DFT results

atomic F overlayer on θ-CuAl2(101), Al/Cu-terminated, 1.41 nm² surface supercell by r2SCAN+rVV10//rev-vdW-DF2 (remark: not checked against measurements; the surface itself rearranges; at best metastable in rev-vdW-DF2; lies above a mixture of thinner and denser layers in rev-vdW-DF2) → average formation energy per adsorbed species at 8.5 per square nanometre, relative to F2 in the gas phase -4.44 eV
adlayer of atomic P on Al/Cu-terminated η2-CuAl(001) (axes b < c < a), 1.23 nm² surface supercell by rev-vdW-DF2 (remark: not checked against measurements) → ΔEf per adsorbate at 0.8 nm^-2 vs. PH3(g) and H2(g), mean -1.37 eV, ΔEf per adsorbate at 2.4 nm^-2 vs. PH3(g) and H2(g), mean -1.24 eV, ΔEf per adsorbate at 4.1 nm^-2 vs. PH3(g) and H2(g), mean -1.14 eV, ΔEf per adsorbate at 4.9 nm^-2 vs. PH3(g) and H2(g), mean -1.12 eV